We ran r2SCAN on HSE06 geometries on Ag incorporated on the Zr sublattice in monoclinic ZrO2 (charge +2, spin 1/2, about C1 symmetry, nucleus: Zr with 7 O at 2.03 to 2.28 Å, 2.17 Å from the atom with the most spin) (remark: a lower, rearranged state exists; the isotropic part lacks core polarization; in a test radical the isotropic part was over 25% off the all-electron value) and found that its axial ⁹¹Zr hyperfine coupling b (A∥ = a + 2b) is -0.30 MHz.